Crystal  Space group  Method  Result
Pt4Sb  Imma  r2SCAN meta-GGA  Fermi-level density of states g(EF) in the presence of SOC 0.49 per eV per atom
tetragonal CoGaSn  I4/mmm, #139  r2SCAN meta-GGA  Fermi-level density of states g(EF) in the presence of SOC 0.34 per eV per atom
orthorhombic YPt5Ge2  Immm, #71  r2SCAN meta-GGA  Fermi-level density of states g(EF) in the presence of SOC 0.52 per eV per atom
monoclinic La2Mg3Pt2Al  Cm, #8  r2SCAN meta-GGA  Fermi-level density of states g(EF) in the presence of SOC 0.47 per eV per atom; cohesive energy Ec including the spin-orbit interaction 4.14 eV per atom
BaPdSnBi  Cmcm  r2SCAN+rVV10  Fermi-level density of states g(EF) in the presence of SOC 0.37 per eV per atom
tetragonal Sc8Hf  I4/mmm, #139  r2SCAN meta-GGA  Fermi-level density of states g(EF) in the presence of SOC 1.30 per eV per atom; cohesive energy Ec including the spin-orbit interaction 4.15 eV per atom
rock-salt HgPo  -  r2SCAN+rVV10  Fermi-level density of states g(EF) in the presence of SOC 0.64 per eV per atom
hexagonal Pu3Cl3F5  P-62m, #189  r2SCAN meta-GGA  Fermi-level density of states g(EF) in the presence of SOC 0.76 per eV per atom